Simulation summary

Within HSE06 on r2SCAN+rVV10 geometries, an unsupported (011) nanosheet comprising 8 cationic layers of m-HfO2 (P21/c) (replacement of 3 O by 2 N at an areal density of 1 per 37 Å² on each face) (remark: not checked against measurements; the k-mesh can miss a band edge) is found to have an electron affinity (mean of both faces) of 1.32 eV.
a freestanding (100) film of cubic-phase CeO2 (fluorite, space group Fm-3m) with a thickness of 6 cation layers (29 Å² surface cell with 1 O chemisorbed on each side of the slab in a peroxide configuration) was studied in one-shot HSE06 on r2SCAN+rVV10 orbitals and geometries (remark: not checked against measurements; one-shot gaps come out too wide in this compound; the k-mesh can miss a band edge), where its electron affinity (from the bulk band edge, mean of both faces) equals 3.98 eV.
a free-standing (112) film of 8 cation layers cut from tetragonal (P42/nmc) Hf0.5Zr0.5O2 (indexed on a 3.6 × 3.6 × 5.2 Å cell, Hf and Zr in alternate planes, with 3 HF taken up on each face per 37 Å² cell) was studied in r2SCAN+rVV10 (remark: not checked against measurements; it may have no barrier to the lower form; sensitive to the arrangement of H; only metastable; the k-mesh can miss a band edge), where its electron affinity (mean of both faces) equals 2.30 eV.